[GGA-PBE] Ni3PSn2Cl (R3m), under uniaxial strain of -1% in the [11-20] direction: calculated energy band gap = 0.00 eV
[GGA-PBE] HfTiN2 (R3m) (remark: doubtful: it includes the strain energy of another functional's geometry): enthalpy of formation = -1.37 eV per atom
[GGA-PBE] GaVO4 (gallium vanadate) (Cmmm): a-axis length = 6.357 angstrom, cell parameter along the b axis = 6.704 angstrom, lattice constant c = 2.883 angstrom, density = 4.992 g cm⁻³, mean NN distance = 1.895 angstrom
[PBE+D3(BJ)] H4MgZnO4 (C2/m) (remark: without LO-TO splitting): highest phonon wavenumber at q = 0 (without LO–TO splitting) = 3729 cm^-1